Within ωB97M-V//ωB97X-D3(BJ), the gas-phase ion-pair dissociation e⁻ + MoFCl → MoF⁺ + Cl⁻ + e⁻ (remark: not checked against measurements) is found to have a thermochemical onset at 0 K of 8.37 eV.
Within r2SCAN-D4//ωB97X-D3(BJ), the gas-phase ion-pair formation e⁻ + SeCl(SMe) → Se(SMe)⁺ + Cl⁻ + e⁻ (remark: not checked against measurements) is found to have a thermochemical onset at 0 K of 7.31 eV.
the dissociative (e,2e) reaction of gas-phase AsH$_2$I leading to neutral AsHI and the H⁺ ion was studied in CCSD(T)//ωB97X-D3(BJ) (remark: not checked against measurements), where its thermochemical onset at 0 K equals 16.52 eV.
Within PBE0-D3(BJ)//ωB97X-D3(BJ), the gas-phase dissociative electron attachment e⁻ + LaO(OH) → LaO + OH⁻ (remark: not checked against measurements) is found to have a thermochemical onset at 0 K of 3.03 eV.